With rev-vdW-DF2, we obtain for the reaction Al(C2H5)3* → Al(C2H5)2* + C2H5* on Al/Co-terminated CoAl(110) precovered with 4.4 Cl per nm² (0.91 nm² cell) (remark: this method missed its lab check on clean surfaces' barriers; the saddle has no imaginary mode on a rigid slab; the layer rearranges into a higher form than its reference, and a lower one may exist) a saddle-point energy with respect to the gaseous reactant of -0.77 eV. With rev-vdW-DF2, we obtain for SiH$_3$Cl* → SiH$_3$* + Cl* on Ni/Si-terminated NiSi(111) with 8.6 preadsorbed CO per nm² (1.16 nm² cell) (remark: this method missed its lab check on clean surfaces' barriers; the barrier may be too high, as the path starts above the reactants' lowest state; the surface itself rearranges; the layer rearranges into a higher form than its reference, and a lower one may exist) a saddle-point energy with respect to the gaseous reactant of 1.65 eV. With r2SCAN+rVV10//rev-vdW-DF2, we obtain for Al(N(CH$_3$)$_2$)2(C5H5)_ads → Al(N(CH$_3$)$_2$)2_ads + C5H5_ads on the Al-terminated NiAl (100) surface (remark: the same calculation in rev-vdW-DF2 missed its lab check) a saddle-point energy with respect to the gaseous reactant of -3.36 eV. With optB88-vdW//rev-vdW-DF2, we obtain for the reaction SiHCl3* → SiCl3* + H* on Ru/Si-terminated CsCl-type RuSi(110) precovered with 2.1 tmm per nm² (0.97 nm² cell, tmm: trimethylenemethane) (remark: the same calculation in rev-vdW-DF2 missed its lab check on clean surfaces' barriers; a lower path may have been missed; any barrier to entering the layer is left out) a saddle-point energy with respect to the gaseous reactant of -0.45 eV.